Calculated properties

With a mean-field microkinetic model on optB88-vdW//rev-vdW-DF2 (worse than guessing on published processes), we obtain for thermal ALD of Ni onto the Ni(111) surface, Ni(CH2CHCH2)Cp pulse then O2 pulse (doses: 10 Pa for 2 s then 100 Pa for 10 s, with 5 s purges) (remark: this model missed its lab check; the growth of metal is probably false, as such processes give oxides; the model has no sink for the precursor's carbon, so any that stays limits growth; saturation is unsure, as dense layers rebuild the surface) a lower bound of the atomic layer deposition temperature window, scanned over 50–400 °C of 250 °C.